Computed values

When a surface Hf atom (bonded to 6 O; 1.5 Å below the adsorbate-free surface's top heavy atom) beside the adsorbed product of the step O-H* + (O)2HfCl2* → (O)3HfCl* + HCl (earlier: HfCl4 binds at O-H and loses Cl as HCl, then the grafted group loses Cl as HCl to another O-H) on hydroxylated monoclinic HfO2(001) surface (7.6 bridging OH/nm²) (coverage 0.95 per nm²) is calculated with PBEsol ΔSCF on r2SCAN+rVV10 geometries (remark: its lab check passed, but had no case like this; the product may have lower forms; less sure for a transition metal in a compound), the core-level Hf 4f7/2 binding-energy shift (relative to the substrate's own line) is -0.22 eV. We ran LC-ωPBE on an As DB with one Al, one Ga and one In back bond near the Al2O3/As-terminated In0.5Ga0.5As(001) interface (1.0 Å into the In0.5Ga0.5As from interface 2, the lower As-terminated (001) face of In0.5Ga0.5As against Al2O3, total charge 0, reaction: As• + H2O → As-OH + H) (remark: one path at one site in one model; the dangling bond's spin starts on another atom; a route with other bond changes is lower; the released atom ends up bonded, not free; an end point may not be fully relaxed; more than one step, with one saddle converged; the path dips below its start; HSE06 and r2SCAN have different tops; not checked against measurements) and found that its forward barrier is 0.81 eV.